Simulation summary

r2SCAN+rVV10 run on Pt(111) grown on TaN(10-10) [P-62m], lattice match 3 finished: work of separation = 4.34 J/m^2, d_min (film–substrate) = 2.14 Å, contact potential across the interface = 1.14 eV
HSE06+SOC run on junction between Zn₀.₈₁₂₅Cd₀.₁₈₇₅S₀.₆₂₅Se₀.₃₇₅ and Hg₀.₁₂₅Zn₀.₆₈₇₅Mg₀.₁₈₇₅Se (substrate: Zn₀.₈₁₂₅Mg₀.₁₈₇₅Se(001)) finished: conduction band offset (Hg₀.₁₂₅Zn₀.₆₈₇₅Mg₀.₁₈₇₅Se relative to Zn₀.₈₁₂₅Cd₀.₁₈₇₅S₀.₆₂₅Se₀.₃₇₅) = -0.198 eV, valence band offset (Zn₀.₈₁₂₅Cd₀.₁₈₇₅S₀.₆₂₅Se₀.₃₇₅ relative to Hg₀.₁₂₅Zn₀.₆₈₇₅Mg₀.₁₈₇₅Se) = -0.244 eV, calculated Eg(Zn₀.₈₁₂₅Cd₀.₁₈₇₅S₀.₆₂₅Se₀.₃₇₅) = 2.43 eV, calculated Eg(Hg₀.₁₂₅Zn₀.₆₈₇₅Mg₀.₁₈₇₅Se) = 1.99 eV
r2SCAN+rVV10 run on Tl₂PtCl₆(100) grown on BaNiO₃(11-20) finished: work of separation = 0.352 J/m^2, d_min (film–substrate) = 2.48 Å, interface dipole Δ = 0.240 eV
r2SCAN+rVV10 with HSE06 band edges run on SnSe(111) [Cmcm]/BaGeF₆(01-12) stack finished: valence band offset (SnSe relative to BaGeF₆) = 5.84 eV, conduction band offset (SnSe relative to BaGeF₆) = -2.22 eV
r2SCAN+rVV10 run on Sb(0001) grown on Sb₂Te₂Se(0001) (remark: this method failed a lab check: work of separation) finished: work of separation = 0.373 J/m^2
r2SCAN meta-GGA run on FeSbTe (P21/c), (010) surface finished: specific surface energy = 0.7 J/m^2
r2SCAN with HSE06 band edges run on Zn/SiGe(001) interface finished: n-type SBH = 0.720 eV, p-type SBH = 0.314 eV
r2SCAN+rVV10 run on R-3c InF3(01-12) on Pbca ZnAs(010) finished: work of separation = 0.634 J/m^2, d_min (film–substrate) = 1.95 Å, interface dipole Δ = 0.279 eV